Computed values

Zn7CoTe8 [F-43m], temperature: 300, grain: 50 by r2SCAN+rVV10 -> four-phonon (4ph) share of scattering among the phonons responsible for heat transport at 300 K from the Peierls–Boltzmann equation in r2SCAN 20.9 %